Simulation summary

Calculations on Rh-site Os impurity at the 60° dislocation (b = 1/2⟨110⟩) in Rh [Fm3̄m] (b = 1/2⟨110⟩, line direction ⟨110⟩, slip plane (111), defect spacing of 8.0 Å along the line) with DFT-PBEsol yield a distance from Os to its nearest atom (at the core) of 2.57 Å, a Löwdin charge of Os (at the core) of 0.26 e, a distance of its best site from the core's centre of 2.6 Å and an excess Voronoi volume of its best site in the clean core of 4.0 %.